DFT results

When an a-SiO2/largely crystalline HfO2 stack with a dipole layer of 75% La/25% Nb oxide is calculated with r²SCAN (remark: a learned potential made the glass), the shift in threshold voltage is -0.548 V, the added thickness is 3.030 Å and the ΔE per cation vs. crystalline oxide is -0.492 eV.
When amorphous SiO2/largely crystalline HfO2 with an oxide layer of 50% Tl and 50% Y is calculated with r²SCAN (remark: a learned potential made the glass), the shift in threshold voltage is -0.823 V, the added thickness is 2.620 Å and the ΔE per cation vs. crystalline oxide is -0.348 eV.
We ran r²SCAN on an a-SiO2/largely crystalline HfO2 stack with a dipole layer of 75% Ra/25% Dy oxide (remark: a learned potential made the glass) and found that its shift in threshold voltage is -1.025 V, its added thickness is 3.452 Å and its ΔE per cation vs. crystalline oxide is -0.959 eV.
We ran r²SCAN on an a-SiO2/largely crystalline HfO2 stack with a dipole layer of 75% Lu/25% Ge oxide (remark: a learned potential made the glass) and found that its shift in threshold voltage is -0.256 V, its added thickness is 2.485 Å and its ΔE per cation vs. crystalline oxide is 0.191 eV.
When amorphous SiO2/largely crystalline HfO2 with a layer of Sc oxide at 3.6×10¹⁴ cations/cm² is calculated with r²SCAN (remark: a learned potential made the glass; this method failed its lab check), the shift in threshold voltage is -0.007 V, the added thickness is 1.052 Å and the ΔE per cation vs. crystalline oxide is 0.165 eV.
We ran r²SCAN on amorphous SiO2/largely crystalline HfO2 with an oxide layer of 75% Gd and 25% B (remark: a learned potential made the glass) and found that its shift in threshold voltage is -0.361 V, its added thickness is 2.527 Å and its ΔE per cation vs. crystalline oxide is -0.140 eV.
When an a-SiO2/largely crystalline HfO2 stack with a dipole layer of 50% Eu/50% La oxide is calculated with r²SCAN (remark: a learned potential made the glass), the shift in threshold voltage is -0.536 V, the added thickness is 2.835 Å and the ΔE per cation vs. crystalline oxide is -0.355 eV.
When an a-SiO2/largely crystalline HfO2 stack with a dipole layer of 50% Gd/50% Tm oxide is calculated with r²SCAN (remark: a learned potential made the glass), the shift in threshold voltage is -0.281 V, the added thickness is 2.604 Å and the ΔE per cation vs. crystalline oxide is -0.010 eV.
When SiO2(amorphous)/HfO2(largely crystalline) with a layer of LuO_x is calculated with r²SCAN (remark: a learned potential made the glass), the shift in threshold voltage is -0.252 V, the added thickness is 2.473 Å and the ΔE per cation vs. crystalline oxide is 0.138 eV.
When an a-SiO2/largely crystalline HfO2 stack with a dipole layer of 50% Bi/50% Ca oxide is calculated with r²SCAN (remark: a learned potential made the glass), the shift in threshold voltage is -0.897 V, the added thickness is 2.555 Å and the ΔE per cation vs. crystalline oxide is -0.522 eV.
When an a-SiO2/largely crystalline HfO2 stack with a dipole layer of 75% Tl/25% Sc oxide is calculated with r²SCAN (remark: a learned potential made the glass), the shift in threshold voltage is -1.043 V, the added thickness is 2.552 Å and the ΔE per cation vs. crystalline oxide is -0.463 eV.
When an a-SiO2/largely crystalline HfO2 stack with a dipole layer of 50% Lu/50% P oxide is calculated with r²SCAN (remark: a learned potential made the glass), the shift in threshold voltage is -0.295 V, the added thickness is 3.153 Å and the ΔE per cation vs. crystalline oxide is -0.508 eV.
When amorphous SiO2/largely crystalline HfO2 with an oxide layer of 75% Mg and 25% Li is calculated with r²SCAN (remark: a learned potential made the glass), the shift in threshold voltage is -0.521 V, the added thickness is 1.381 Å and the ΔE per cation vs. crystalline oxide is -0.094 eV.
When an a-SiO2/largely crystalline HfO2 stack with a dipole layer of 75% Al/25% Sr oxide is calculated with r²SCAN (remark: a learned potential made the glass), the shift in threshold voltage is -0.218 V, the added thickness is 2.090 Å and the ΔE per cation vs. crystalline oxide is -0.109 eV.
We ran r²SCAN on an a-SiO2/largely crystalline HfO2 stack with a dipole layer of 75% Na/25% Ti oxide (remark: a learned potential made the glass) and found that its shift in threshold voltage is -1.309 V, its added thickness is 1.765 Å and its ΔE per cation vs. crystalline oxide is -1.028 eV.
We ran r²SCAN on amorphous SiO2/largely crystalline HfO2 with an oxide layer of 75% Pa and 25% Eu (remark: a learned potential made the glass) and found that its shift in threshold voltage is -0.340 V, its added thickness is 3.173 Å and its ΔE per cation vs. crystalline oxide is 0.062 eV.
When an a-SiO2/largely crystalline HfO2 stack with a dipole layer of 75% Na/25% Ga oxide is calculated with r²SCAN (remark: a learned potential made the glass), the shift in threshold voltage is -1.174 V, the added thickness is 1.665 Å and the ΔE per cation vs. crystalline oxide is -0.954 eV.
We ran r²SCAN on amorphous SiO2/largely crystalline HfO2 with an oxide layer of 75% Th and 25% Ba (remark: a learned potential made the glass) and found that its shift in threshold voltage is -0.793 V, its added thickness is 3.179 Å and its ΔE per cation vs. crystalline oxide is 0.040 eV.
We ran r²SCAN on amorphous SiO2/largely crystalline HfO2 with an oxide layer of Gd, at 3.6×10¹⁴ cations/cm² (remark: a learned potential made the glass; this method failed its lab check) and found that its shift in threshold voltage is -0.266 V, its added thickness is 1.327 Å and its ΔE per cation vs. crystalline oxide is -0.252 eV.
When amorphous SiO2/largely crystalline HfO2 with an oxide layer of 75% B and 25% Pm is calculated with r²SCAN (remark: a learned potential made the glass), the shift in threshold voltage is -0.311 V, the added thickness is 2.228 Å and the ΔE per cation vs. crystalline oxide is -0.064 eV.
When an a-SiO2/largely crystalline HfO2 stack with a dipole layer of 75% Nb/25% Zr oxide is calculated with r²SCAN (remark: a learned potential made the glass), the shift in threshold voltage is -0.156 V, the added thickness is 3.194 Å and the ΔE per cation vs. crystalline oxide is 0.098 eV.
When amorphous SiO2/largely crystalline HfO2 with an oxide layer of 50% Mg and 50% Y is calculated with r²SCAN (remark: a learned potential made the glass), the shift in threshold voltage is -0.422 V, the added thickness is 2.022 Å and the ΔE per cation vs. crystalline oxide is 0.022 eV.
When an a-SiO2/largely crystalline HfO2 stack with a dipole layer of 50% B/50% Lu oxide is calculated with r²SCAN (remark: a learned potential made the glass), the shift in threshold voltage is -0.141 V, the added thickness is 2.315 Å and the ΔE per cation vs. crystalline oxide is 0.162 eV.
We ran r²SCAN on a-SiO2/largely crystalline HfO2 with a dipole layer of mixed oxide, 50% Ca plus 50% Nb, dosed at 3.6×10¹⁴ cations cm⁻² (remark: a learned potential made the glass; this method failed its lab check) and found that its shift in threshold voltage is -0.224 V, its added thickness is 1.373 Å and its ΔE per cation vs. crystalline oxide is -0.488 eV.